CaZnOS in P63mc / r²SCAN / me* (∥ ab) 0.27 m0 / electron effective mass me* along the c direction 0.37 m0
Na3Ac2USe6 in C2/m / r2SCAN+rVV10 / effective electron mass in the b direction 0.32 m0 / effective mass of electrons at an angle of 8° to the normal of the ab plane 0.52 m0 / effective mass of electrons at an angle of 8° to the crystallographic a axis 0.72 m0
C9H8MnO6 in P21 / r2SCAN+rVV10 / effective electron mass in the b direction 5.0 m0 / effective mass of electrons at an angle of 21° to the crystallographic a axis 5.2 m0 / effective electron mass at 5° to the [10−1] direction 19 m0
AgHg2InBr4 in P1 / r2SCAN+rVV10 / effective electron mass at 16° to the [111] direction 0.55 m0 / electron effective mass at 15° from the c axis 0.83 m0 / effective electron mass at 20° to the [1−10] direction 0.90 m0
Tl2TbYS4 in P2/m / r2SCAN+rVV10 / conduction-band effective mass normal to the (001) plane 0.73 m0 / effective electron mass in the b direction 1.2 m0 / effective electron mass in the a direction 1.3 m0
ScIn4Cl7 in C2/m / r2SCAN+rVV10 / effective electron mass in the b direction 1.1 m0 / electron effective mass me* along the c direction 14 m0
C10H4Cl5NO2S in P-1 / r2SCAN+rVV10 / me* at 8° from b 5.3 m0 / effective mass of electrons at an angle of 8° to the normal of the ab plane 20 m0 / electron effective mass m* parallel to the reciprocal axis a* 48 m0
CsKSnO3 in Cmcm / r²SCAN / electron effective mass me* along the c direction 0.36 m0 / effective electron mass in the b direction 0.45 m0 / effective electron mass in the a direction 0.54 m0
LiCdInSe3 in Cm / r2SCAN+rVV10 / effective electron mass in the b direction 0.16 m0 / electron effective mass at 19° from the c axis 0.18 m0 / electron mass in a direction 19° away from the perpendicular to the b–c plane 0.21 m0
CdIn2Cl4 in Pbam / r2SCAN+rVV10 / electron effective mass me* along the c direction 0.22 m0 / effective electron mass in the a direction 1.1 m0 / effective electron mass in the b direction 2.3 m0
Tl3Sm3HfS8 in R-3m / r2SCAN+rVV10 / me* (∥ ab) 0.43 m0 / electron effective mass me* along the c direction 3.6 m0
Na2CuP2O7 in P21/c / r²SCAN / effective electron mass in the a direction 3.1 m0
BaCu2O2 in I41/amd / r²SCAN / me* (∥ ab) 0.30 m0 / electron effective mass me* along the c direction 0.84 m0
Mg2GeO4 in Fddd / r²SCAN / effective electron mass in the b direction 0.34 m0 / effective electron mass in the a direction 0.36 m0 / electron effective mass me* along the c direction 0.38 m0
Sr6Sb3P in P21/c / r2SCAN+rVV10 / effective mass of electrons at an angle of 13° to the crystallographic a axis 0.23 m0 / effective electron mass in the b direction 0.24 m0 / effective mass of electrons at an angle of 13° to the normal of the ab plane 0.28 m0
InSb2S4I in C2/m / r2SCAN+rVV10 / effective electron mass in the b direction 0.19 m0 / effective mass of electrons at an angle of 6° to the crystallographic a axis 0.43 m0 / effective mass of electrons at an angle of 6° to the normal of the ab plane 0.84 m0
OsSbAs in Pmn21 / r²SCAN / effective electron mass in the b direction 0.52 m0 / effective electron mass in the a direction 0.67 m0 / electron effective mass me* along the c direction 1.7 m0
Li3Y2NpS6 in C2/m / r²SCAN / effective mass of electrons at an angle of 3° to the normal of the ab plane 0.60 m0 / effective mass of electrons in the plane perpendicular to that direction 0.46 m0
GdGeSbO6 in P312 / r²SCAN / me* (∥ ab) 0.39 m0 / electron effective mass me* along the c direction 0.47 m0
NiMoF6 in R-3 / r2SCAN+U / me* (∥ ab) 36 m0 / electron effective mass me* along the c direction 23 m0
LiGaBr3 in P21/m / r2SCAN+rVV10 / effective electron mass in the b direction 1.1 m0 / electron effective mass at 18° from the c axis 1.6 m0 / electron mass in a direction 18° away from the perpendicular to the b–c plane 2.2 m0
CaY3Ti4O12 in P1 / r2SCAN+U / me* at 19° from b 1.8 m0 / electron mass in a direction 26° away from the perpendicular to the b–c plane 4.3 m0 / effective mass of electrons at an angle of 19° to the normal of the ab plane 5.1 m0
NaHg2IO6 in R-3 / r²SCAN / me* (∥ ab) 0.30 m0 / electron effective mass me* along the c direction 0.37 m0
C18H16N4O2S in P1 / r2SCAN+rVV10 / effective electron mass at 2° to the [110] direction 3.6 m0 / effective electron mass at 12° to the [1−10] direction 10 m0 / effective mass of electrons at an angle of 2° to the normal of the ab plane 35 m0
CuPtIrS4 in Imma / r²SCAN / electron effective mass me* along the c direction 0.24 m0 / effective electron mass in the b direction 0.29 m0 / effective electron mass in the a direction 0.41 m0
Li2MgCdAs2 in P-4m2 / r²SCAN / me* (∥ ab) 0.13 m0 / electron effective mass me* along the c direction 0.19 m0
Sc3US6 in P21/m / r²SCAN / effective electron mass in the b direction 0.86 m0 / effective mass of electrons at an angle of 11° to the crystallographic a axis 16 m0 / effective mass of electrons at an angle of 11° to the normal of the ab plane 37 m0
C10H9AgF3N3O3S in P-1 / r2SCAN+rVV10 / effective electron mass at 12° to the [110] direction 2.5 m0 / effective electron mass at 15° to the [1−10] direction 3.7 m0
Na3Sc(PO4)2 in C2/m / r²SCAN / effective electron mass in the b direction 2.4 m0 / effective electron mass in the a direction 4.0 m0 / electron effective mass me* along the c direction 19 m0
HgGeTeO6 in P312 / r²SCAN / me* (∥ ab) 0.23 m0 / electron effective mass me* along the c direction 0.25 m0
ZrVO4F in C2/m / r²SCAN / conduction-band effective mass along the [10−1] axis 1.0 m0 / effective electron mass in the b direction 1.9 m0 / effective electron mass at 19° to the [101] direction 3.6 m0
CsVIO6 in P312 / r²SCAN / me* (∥ ab) 4.3 m0